First-principles data

Crystal	Case	Functional	Remark	Initial-state ΔBE(O 1s) vs. the O mean in the defect-free film [eV]	Initial-state chemical shift of the O 1s XPS binding energy from the same atom's defect-free value [eV]
non-crystalline InGaZnO4	O atom (bonded to 1 Ga and 2 Zn; 3.96 Å from the defect) at an O vacancy holding one H (charge +1; as H on metal; the missing O was bonded to 2 In and 2 Zn; nearest metals In at 2.0 Å, Zn at 2.2 Å, Zn at 2.2 Å, In at 2.6 Å and Zn at 3.2 Å)	DFT (r2SCAN)	not checked against measurements; a learned potential made the glass; without the cell's charged background, about 0.2 eV higher per unit of positive charge; with the core hole its sign may differ	-0.37	-0.03